First-principles data

crystal, symmetry, system, theory, remark, result
Lu2 S1 Se2, C2, -, r²SCAN, -, conduction-band effective mass 0.39 mₑ
Cr1 Li1 S2, P-3m1, keeping the LiCrSe2 lattice, TASK, -, net magnetization 0.75 μB per atom
Bi1 Eu2 Sb2, Immm, pressure: 1 GPa, r²SCAN, -, net magnetization 2.73 μB per atom
ordered SrHg1.5Zn0.5Ga2, P-4m2, -, PBEsol, without LO-TO splitting, top zone-centre optical mode 189 1/cm
LiLuF4, P2/c, -, PBEsol, -, lowest optical phonon frequency at Γ (imaginary shown as negative) 96.66 1/cm
Mn1 Ni2 V1, I4/mmm, -, PBEsol, doubtful, average volume per atom 11.0 Å^3/atom
ordered ScSe0.2S0.8, Immm, under uniaxial strain of -0.5% in the [100] direction, r²SCAN, -, longest S bond length in the first coordination shell 2.637 Å; mean lateral strain ε_lat 0.160 %
Ca2 O4 V1, Pbam, ferromagnetic, BLYP, -, net magnetization 0.14 μB per atom